Calculated properties

Task: estimate the r²SCAN+rVV10 result for orthorhombic AlHg2CsS4 (I222).
Answer: valence-band separation E_v1 − E_v2 0.14 eV